| Compound | System | Method | Formation energy [eV] |
|---|---|---|---|
| B1 zirconium mononitride | neutral nitrogen vacancy, 32-site supercell, μ_Zr at the Zr-rich limit | GGA-PBEsol | -0.41 |